First-principles data

Formula	Space group	System	Functional	Remark	Result
Ti2ZnN	P63/mmc	C substituting for N, 1 in 8	SOGGA	-	near-Fermi-level density of states (DOS, window half-width ≈ 0.4 eV) 0.563 states/eV per atom
Li2MnF5	C2/c	neutral F vacancy (next to 2 Li and 2 Mn), 32-atom cell	PBEsol	doubtful	total magnetization of the cell 0.056 Bohr magnetons; highest spin magnetic moment among all atomic sites 3.555 Bohr magnetons
Pt5PbSi	P4/mmm	Al substituting for Si, 1 in 4	r2SCAN	-	near-Fermi-level density of states (DOS, window half-width ≈ 0.4 eV) 0.278 states/eV per atom
Zn₅NiSc₆	Cmmm	neutral Zn_Sc (next to 1 Ni, 6 Sc and 7 Zn), periodic cell with 36 atoms	PBEsol	-	near-Fermi-level density of states (DOS, window half-width ≈ 0.4 eV) 0.763 states/eV per atom
RbMnO2	P-1	neutral Rb vacancy (7-fold site), 24-atom cell	r2SCAN+rVV10	not the ground state	calculated maximum gap around the Fermi energy 0.732 eV; calculated E_gap (HOMO-LUMO) 0.732 eV
Cr₇V	I4/mmm	(100) surface plane, film 10.0 angstroms in thickness	PBEsol	-	near-Fermi-level density of states (DOS, window half-width ≈ 0.2 eV) 0.874 states/eV per atom
AlMo	-	(100) surface slab, t ≈ 8 Å, outermost Al atoms replaced with Pt	v2-sregTM	-	near-Fermi-level density of states (DOS, window half-width ≈ 0.2 eV) 0.532 states/eV per atom
rammelsbergite (NiAs2)	Pnnm	(100) surface, 4.7 Å film	LDA	-	vacuum work function 5.0 eV
RbSe	P6̄2m	-	PBEsol	-	average volume per atom 37 A^3/atom
Pt₂VTa₅	P4̄m2	-	SCAN+rVV10	-	near-Fermi-level density of states (DOS, window half-width ≈ 0.4 eV) 0.842 states/eV per atom; spin polarisation near the Fermi level 11.88 %; highest spin magnetic moment among all atomic sites 1.071 Bohr magnetons
Hf3Ti4N7	R3m	-	TM	doubtful: it includes the strain energy of another functional's geometry	E_form -1.8 eV per atom
A15 Cr₃Ge	-	Al_Cr, 1 in every 24 substituted	PBEsol	-	near-Fermi-level density of states (DOS, window half-width ≈ 0.4 eV) 0.752 states/eV per atom
Al₂MoTi	Imm2	(010) surface plane, film 6.3 angstroms in thickness	HSE03	doubtful: the average over energy may be far from the value at the Fermi level itself, and can even change the other way	near-Fermi-level density of states (DOS, window half-width ≈ 0.2 eV) 0.572 states/eV per atom
PdNaKS₂	Cmc2₁	-	PBEsol	-	E_form -0.9 eV per atom
PtRh₄Ti₅	P4/mmm	(110) surface plane, film 6.1 angstroms in thickness	HSE06	-	vacuum work function 4.4 eV
Mo₄Ti	R3̄m	(0001) surface plane, film 4.5 angstroms in thickness	HSE06	-	vacuum work function 3.6 eV